In the lab, SiTi (FeB type, Pnma) shows a density of 4.34 g/cm³. SiTi (I-4m2) was studied in DFT-PBE, where its D_calc equals 3.943 g/cm³, its mean nearest-neighbor separation equals 2.516 Å, its cell length a equals 4.843 Å, its lattice parameter c equals 2.728 Å and its average distance from the Ti site to its 6 nearest neighbors equals 2.586 Å.

cubic perovskite potassium lead tribromide was studied in DFT-r2SCAN, where its D_calc equals 3.891 g/cm³, its mean nearest-neighbor separation equals 3.205 Å, its cell length a equals 5.919 Å and its average distance from the K site to its 12 nearest neighbors equals 4.186 Å.